Simulation summary

In2Ga2SbP3 [Fmm2] was studied in SCAN (remark: doubtful: it includes the strain energy of another functional's geometry), where its energy of mixing ΔE_mix (reference states: InGaSb2 and InGaP2, both in space group P-4m2) equals 37.94 meV per atom.